Q: What does RPBE give for Nb_Co in B20 CoSi (remark: not checked against measurements)?
A: The lowest principal value of the elastic dipole (positive if it expands the crystal) is 16.5 eV, the middle principal value of the elastic dipole (positive if it expands the crystal) is 16.5 eV and the highest principal value of the elastic dipole (positive if it expands the crystal) is 20.7 eV.

Task: estimate the B2GP-PLYP-D3(BJ)//ωB97X-D3(BJ) result for the gas-phase ion-pair formation e⁻ + SiMe3Cl → SiMe2Cl⁺ + CH3⁻ + e⁻ (remark: not checked against measurements).
Answer: thermochemical threshold energy at 0 K 10.59 eV

Task: estimate the DFT-PBEsol result for monoclinic (P21/c) HfO2 where Y and Ti occupy 12.5% and 6.25% of the cation sites and compensating vacancies occupy 3.12% of the O sites (stress-free, Hf26Y4Ti2O62 SQS supercell, one configuration) (remark: not checked against measurements).
Answer: shortest edge of the pseudocubic cell 5.144 Å, middle edge of the pseudocubic cell 5.197 Å and longest edge of the pseudocubic cell 5.272 Å

Q: What does rev-vdW-DF2 give for the reaction 2 Rh(acac)(CO)2(g) + 5 Al(CH3)3(g) → Rh2Al5(s) + 2 CH3CCC(CH3)O(g) + 13/2 C2H2(g) + 6 CO(g) + 17 H2(g) (acac: acetylacetonate) (remark: this method missed its lab check, putting depositions too far uphill)?
A: The electronic reaction energy is 26.09 eV, the reaction free energy with each gas at 1 bar (200 °C) is 8.02 eV, the reaction free energy with each gas at 1 bar (300 °C) is 5.01 eV and the reaction free energy with each gas at 1 bar (400 °C) is 1.97 eV.

Task: estimate the DFT (r2SCAN) result for Ag diffusion by exchange with a vacancy in WC (P-6m2, hexagonal) (replacing carbon, with a carbon-site vacancy as its partner) (remark: not checked against measurements; the host rearranges differently round the pair and the lone vacancy).
Answer: solute-vacancy binding energy (positive if they attract) 0.72 eV

Q: What does harmonic transition-state theory on r2SCAN+rVV10//rev-vdW-DF2 give for the surface reaction IrO(CH2CHCHCH2)_ads → IrO_ads + CH2CHCHCH2_ads over Ir(211) (remark: the same calculation in rev-vdW-DF2 missed its lab check on barriers; the barrier may be far too high, as the path may not begin at the reactant's lowest pose)?
A: The log10 of the forward rate constant in s⁻¹ (200 °C) is 8.1, the log10 of the forward rate constant in s⁻¹ (300 °C) is 9.0, the log10 of the forward rate constant in s⁻¹ (400 °C) is 9.6 and the log10 of the backward rate constant in s⁻¹ (300 °C, per site at unit coverages) is 1.0.

Task: estimate the RPBE//rev-vdW-DF2 result for the reaction HN(CH3)2* → N(CH3)2* + H* on Si-terminated CoSi2(111).
Answer: activation barrier from the adsorbed reactant 1.00 eV and energy of the transition state relative to the gas-phase reactant 0.53 eV

Task: estimate the DFT (LDA) result for polar orthorhombic (Pca21) Hf0.5Zr0.5O2 with Ti on 25% of the cation sites (stress-free, one quasi-random Hf12Zr12Ti8O64 cell, single domain, axis 1 the long one and 3 along the polarization as counted from fluorite) (remark: not checked against measurements).
Answer: elastic constant C44 82 GPa, elastic constant C55 82 GPa and elastic constant C66 126 GPa

Task: estimate the DFT (r2SCAN) result for an In atom (bonded to 5 O; 3.50 Å from the defect) at an O vacancy holding two H (charge +2; as one H on metal and a hydroxyl; the missing O was bonded to 1 In, 2 Ga and 1 Zn; nearest metals Zn at 1.8 Å, In at 2.0 Å, Ga at 2.4 Å, Ga at 2.8 Å and Ga at 3.2 Å) in amorphous indium gallium zinc oxide with an atomic ratio of In:Ga:Zn = 1:2:1 (remark: not checked against measurements; a learned potential made the glass; includes a lasting rearrangement of the glass; without the cell's charged background, about 0.2 eV higher per unit of positive charge; with the core hole its sign may differ).
Answer: initial-state In 1s binding-energy shift (relative to its element's mean in the defect-free film) 0.14 eV and initial-state In 1s binding-energy shift (relative to the same atom without the defect) 0.20 eV

Task: estimate the PBE0-D3(BJ)//ωB97X-D3(BJ) result for the unimolecular decomposition of SnBrI(g) to SnI(g) and Br(g) (remark: not checked against measurements).
Answer: bond dissociation energy at 0 K 3.30 eV

Task: estimate the DFT (r2SCAN) result for an O atom (bonded to 3 In at 2.07 to 2.13 Å) in amorphous indium gallium zinc oxide with an atomic ratio of In:Ga:Zn = 3:2:1 (pristine, quenched model 2) (remark: such values missed their lab check; a learned potential made the glass).
Answer: quadrupole coupling C_Q of ¹⁷O 6.16 MHz and field-gradient asymmetry η 0.33

Task: estimate the transition-state theory on rev-vdW-DF2//r2SCAN+rVV10 result for the reaction NH2* + H* → NH3(g) (recombinative desorption) at an adatom and the nearest rest atom (N-H and Ga-NH2) on otherwise H-covered GaN(0001)-2×2 with N adatoms (1.05 nm² cell) (remark: r2SCAN+rVV10 missed its lab check on barriers; the products lie above the transition state).
Answer: log10 of the rate constant of crossing the barrier in s⁻¹ (700 °C) 4.1, log10 of the rate constant of crossing the barrier in s⁻¹ (900 °C) 5.6 and log10 of the rate constant of crossing the barrier in s⁻¹ (1100 °C) 6.6

Task: estimate the HSE06 on r2SCAN+rVV10 geometries result for an isolated slab with 6 metal-atom layers built from bulk antipolar Pbca Hf0.5Zr0.5O2 in the (100) orientation (orientation given in the axes of a 10.0 × 5.2 × 5.1 Å cell, Hf planes alternating with Zr planes, 2 H2O per surface, in-plane cell area 27 Å²) (remark: not checked against measurements; sensitive to the arrangement of H; the k-mesh can miss a band edge).
Answer: ionisation energy (mean of both faces) 8.07 eV, electron affinity (mean of both faces) 2.40 eV and computed band gap (counting any surface states) 5.67 eV

Task: estimate the r2SCAN+rVV10//rev-vdW-DF2 result for the elementary step cyclo[C(CH2CH3)(O)CHCHCHCH]* → (EtCp)* + O* over Mo(110) (remark: not checked against measurements).
Answer: reaction energy (each species adsorbed separately) -1.63 eV

Task: estimate the DFT (LDA) result for wurtzite-type Al0.75Sc0.25N containing O at 6.25% of anion sites and charge-balancing cation vacancies at 2.08% of cation sites (film orientation (0001), -3% biaxial strain, single quasi-random Al35Sc12N45O3 supercell, mono-domain) (remark: not checked against measurements).
Answer: elastic constant C11 339 GPa, elastic constant C12 176 GPa, elastic constant C13 133 GPa, elastic constant C33 313 GPa and elastic constant C44 76 GPa

Task: estimate the HISS result for Pd_Hf in monoclinic HfO2 (P21/c, monoclinic) (total magnetic moment 1 μB for q = -3 and 0 μB for q = -4) (remark: it has rearranged away from the named sites; a lower electronic state was found; such values missed their lab check).
Answer: relaxation energy (charge -3, from the geometry of charge -4) 2.12 eV and relaxation energy (charge -4, from the geometry of charge -3) 2.07 eV

Task: estimate the HSE06 + Boltzmann transport with a constant mean free path result for Y3Os8B6 (Fmmm, orthorhombic) (r2SCAN-optimized geometry with lattice parameters a < b < c) (remark: the same calculation in r2SCAN missed its lab check).
Answer: apparent carrier density from the size of the mean Hall coefficient at 295 K 2.40 ×10²² cm⁻³ and Hall mobility at 295 K per nm of mean free path 1.44 cm²/(V s)

Task: estimate the PBE0-D3(BJ)//ωB97X-D3(BJ) result for gas-phase negative ion formation via e⁻ + TiF2(OH)2 → TiF(OH)2 + F⁻ (remark: not checked against measurements).
Answer: thermochemical threshold energy at 0 K 2.42 eV

Q: What does transition-state theory on r2SCAN+rVV10 give for the reaction Si-H + H2 → Si-H + H2 of one molecule with one Si-H bond in a-Si:H with 10 at.% H (H12Si108 model) (at one 1.5 Å bond picked for a low product, with the attacked Si bonded to 1 H and 3 Si, and the leaving H to 1 Si) (remark: not checked against measurements; a learned potential made the glass; other bonds change too; no tunnelling or back reaction)?
A: The log10 of the prefactor in s⁻¹ (including the zero-point term, 25 °C) is 10.9, the log10 of the rate constant in s⁻¹ (once the molecule is beside the bond, 400 °C) is -9.0, the log10 of the prefactor in s⁻¹ (including the zero-point term, 400 °C) is 10.2, the log10 of the rate constant in s⁻¹ (once the molecule is beside the bond, 900 °C) is -1.1 and the log10 of the prefactor in s⁻¹ (including the zero-point term, 900 °C) is 9.9.

Q: What does scalar-relativistic ωB97M-V give for the Al–Bi pair (neutral atoms, isolated) (lowest electronic state found, head-on collision, vs. center-of-mass energy) (remark: not checked against measurements; lacks spin-orbit coupling, which matters here)?
A: The distance of closest approach (at 1 eV) is 1.991 Å, the distance of closest approach (at 3 eV) is 1.858 Å, the distance of closest approach (at 10 eV) is 1.629 Å, the distance of closest approach (at 30 eV) is 1.366 Å and the distance of closest approach (at 100 eV) is 1.072 Å.

Task: estimate the RPBE ΔSCF on r2SCAN+rVV10 geometries result for a Bi atom (bonded to 3 O) of gaseous tris(tert-butoxo)bismuth (Bi(OtBu)3) (single molecule in vacuum) (remark: its lab check passed, but lacked some of these elements; its calibration, in a metal, may not carry over).
Answer: core-level Bi 4f7/2 binding energy (from the vacuum level, calibrated to one measured line) 164.40 eV

Task: estimate the transition-state theory on optB88-vdW//r2SCAN+rVV10 result for the reaction N-[C4H8O]* + Hf(NEtMe)4 → N-Hf(NEtMe)3* + [C4H8O]NEtMe* (Hf(NEtMe)4 = tetrakis(ethylmethylamido)hafnium) at a full inhibitor layer of butanal (bound by butanal → C4H8O*; 0.9 per nm²) on amorphous Si3N4 with surface densities of 4.3 NH2 and 4.3 NH per nm² (1.16 nm² surface unit cell, gas-phase pressure of 10 Pa) (remark: not checked against measurements; an unconfirmed saddle; crowded by its periodic images; its edge-sharing tetrahedra may be unusually reactive; one patch of a glass that a learned potential made; the product can fall back, so it assumes a further step that takes 1 s; the slab has a lower form; with estimated vibrations).
Answer: log10 of the net rate per site in s⁻¹, ignoring competing reactions (150 °C) -19.1, log10 of the net rate per site in s⁻¹, ignoring competing reactions (250 °C) -14.7 and log10 of the net rate per site in s⁻¹, ignoring competing reactions (350 °C) -14.7

Q: What does LC-ωPBE + transition-state theory with a kT/h prefactor give for a Si dangling bond (backed by three Si, a centre of the Pb family) near the interface of Si4O5N2 on Si(001) (0.9 Å into the Si from interface 1, total charge 0, reaction: Si• + HF → Si-F + H) (remark: one path at one site in one model; a route with other bond changes is lower; the released atom ends up bonded, not free; an end point may not be fully relaxed; more than one step, with one saddle converged; not checked against measurements)?
A: The log10 of the zero-point-corrected reverse rate per second (at 125 °C) is -7.0 and the log10 of the zero-point-corrected reverse rate per second (at 400 °C) is 1.4.

Task: estimate the optB88-vdW//rev-vdW-DF2 result for the reaction Al(N(CH3)2)(dmap)* → Al(N(CH3)2)* + dmap* on Al/Ni-terminated NiAl(110) (dmap: 1-dimethylamino-2-propoxide) (remark: the same calculation in rev-vdW-DF2 missed its lab check; a much lower path may exist; DFT didn't follow the whole path).
Answer: activation barrier from the adsorbed reactant 1.78 eV